BaTm2NiO5 (Immm), (110) surface by r²SCAN+U (remark: may be polar) => surface formation energy 1.97 J m-2
Li2ZnF4 (Imma), (010) surface by DFT-r2SCAN => surface formation energy 0.67 J m-2
Y4IrCd (F-43m), (331) surface by DFT-r2SCAN => surface formation energy 1.18 J m-2
orthorhombic Ti2Pd2Au(010) slab (Cmcm) by DFT-r2SCAN => surface formation energy 1.61 J m-2
α-TiCr2(210) slab, nonmagnetic calculation by DFT-r2SCAN => surface formation energy 3.37 J m-2
Gd2ZrO5 (Cmcm), (023) surface by DFT-r2SCAN => surface formation energy 1.04 J m-2
tetragonal Mn3Ga2Al(103) slab (P4/mmm) by DFT-r2SCAN => surface formation energy 1.29 J m-2
rhombohedral KCrO2(0001) slab (R-3m) by r²SCAN+U => surface formation energy 0.75 J m-2
LaSnBi (Cmcm), (130) surface by r²SCAN+rVV10 => surface formation energy 0.88 J m-2
orthorhombic Zn2SnSiN4(010) slab (Pmn21) by DFT-r2SCAN => surface formation energy 1.21 J m-2
orthorhombic Tb3Au3Ga8(123) slab (Immm) by DFT-r2SCAN => surface formation energy 0.96 J m-2
Li4MgPd6Ag4Si16 (F-43m), (100) surface by DFT-r2SCAN => surface formation energy 0.96 J m-2